Simulation summary

Ta5Ru6Cu in Immm, (001)-oriented surface, 19.7 Å thin film; vdW-DF2; density of states within about 0.2 eV of the Fermi level 0.605 states/eV per atom
Nb3Au2 in I4/mmm, cobalt-on-gold substitution (Co_{Au}), x_Co = 25%; r2SCAN; density of states within about 0.4 eV of the Fermi level 0.834 states/eV per atom
Sn4TeSe3 in Pm-3m; r2SCAN; highest zone-centre vibration of the computed cell 96.60 cm⁻¹
MgSc2Au in P4/mmm, Mn substituting for Mg, 1 in 8; r2SCAN+rVV10; density of states within about 0.4 eV of the Fermi level 0.564 states/eV per atom
W3MoC4, (100)-oriented film, thickness ≈ 7 Å, indexed as {11-20} in the underlying hexagonal cell, Cr substituted for the outermost Mo; PBEsol; mean distance to the nearest neighbour 2.081 Å; height between the outermost atoms 5.572 Å; distance from a replaced site to the nearest atom of the rest of the film 1.927 Å
La3CrAlS7 in P6_3, selenium-on-sulfur substitution (Se_{S}) (site 1 of 3), sublattice concentration 1/14; r2SCAN; lattice constant a 10.29 Å; lattice constant c 6.084 Å; mean distance from the doped site to its nearest neighbour 2.315 Å; change in volume per atom 1.279 %
InGaAlN2P in C2; SevenNet-l3i5 (machine-learned potential); longitudinal speed of sound in a polycrystal 5.670 km/s; transverse speed of sound in a polycrystal 2.819 km/s; elastic Debye temperature 378.1 K
Ti4Ga5Sn in P4/m, (110)-oriented surface, 13.4 Å thin film; PBEsol; surface energy 2.1 J/m²